Computed values

Formula; Functional; Transport spin polarisation Pt [%]; Lowest intraband plasma frequency over all polarization directions [eV]; Largest principal value of the plasma frequency tensor [eV]; Product of bulk resistivity and electron mean free path [10⁻¹⁶ Ω m²]; Minimum ρλ over the transport axes [10⁻¹⁶ Ω m²]; Resistivity–mean free path product along the least favorable axis [10⁻¹⁶ Ω m²]
epsilon′-FeH; DFT-r2SCAN; 43; 4.70; 6.26; 8.7; 7.4; 9.5